formula; symmetry; case; theory; remark; result; expt.
SnPt3Sr2; R-3m; K at the Sr position, 1 in 8; OFR2; -; substitution energy 1.29 eV; -
BaSrGe2; Pmc21; neutral Sr vacancy, 32-atom cell; N12; -; electronic density of states near the Fermi level (within about 0.4 eV) 0.490 states/eV per atom; -
NiBi; Cmcm; (100) surface, 5.5 Å film; MS-PBEl; doubtful; electronic density of states near the Fermi level (within about 0.2 eV) 0.536 states/eV per atom; -
(11-20)-oriented CoVSi surface; P63mc; 7.7 Å film; r2SCAN-L; doubtful: it includes the strain energy of another functional's geometry; surface energy γ 2.57 J/m^2; -
(010)-oriented InSb2Se surface; P-1; 20.9 Å film; sX-LDA; -; conduction band minimum below the vacuum level 4.27 eV; -
ordered CuGaSe1.5Te0.5; C2; Pb at the Ga position, 1 in 8; r2SCAN+rVV10; -; "calculated width of the largest electronic gap close to E_F 0.366 eV; calculated energy gap between occupied and unoccupied states 0.000 eV"; -
WIr2Ga; -; (110) film, about 10 Å thick, with Sn for the outermost Ga; r²SCAN; -; electronic density of states near the Fermi level (within about 0.2 eV) 0.558 states/eV per atom; -
(100)-oriented GaIr2CaSi surface; P4/nmm; 4.1 Å film; r²SCAN; doubtful; electronic density of states near the Fermi level (within about 0.2 eV) 0.481 states/eV per atom; -
Al8Cu3Ag2; Cmmm; In at the Ag position, 1 in 4; MACE-MPA-0 (machine-learned potential); -; substitution energy 0.98 eV; -
ordered W0.5Mo0.5Se0.5Te1.5; P3m1; Sb at the W position (next to 6 Se), 25% Sb; HSE; -; calculated energy gap between occupied and unoccupied states 0.000 eV; -
GaY3Se2; Immm; -; HSE; doubtful: it includes the strain energy of another functional's geometry; enthalpy of formation -1.63 eV atom⁻¹; -
Mn2CaNAs; Cmcm; neutral As vacancy, 30-atom cell, from the pure elements; SevenNet-0+D3(BJ) (machine-learned potential); -; defect formation energy 2.40 eV; -
CuSe2; P63/mmc; (10-10) surface, 9.8 Å film; HSE; -; calculated E_gap 0.00 eV; bulk CuSe2 (phase not stated): band gap = 0 eV (a metal, no gap)
TiV3; P4/nmm; (100) surface, 7.5 Å film; r2SCAN+rVV10; -; electronic density of states near the Fermi level (within about 0.2 eV) 1.157 states/eV per atom; -
NiMn3Ba4As4N2; P1; -; MACE-MPA-0 (machine-learned potential); -; volume per atom 21.7 A^3/atom; -
La4RuCu3; Pmm2; -; r2SCAN+SOC; -; enthalpy of formation -0.19 eV atom⁻¹; -